{"formula": "NaSnVO5 (sodium tin vanadium oxide)", "sg": "C2/c, no. 15", "xc": "HSE06 hybrid DFT", "calculated minimum vertical gap between the valence and conduction bands [eV]": 3.82, "calculated E_g (with SOC) [eV]": 3.83, "calculated minimum direct band gap with spin-orbit coupling [eV]": 3.83}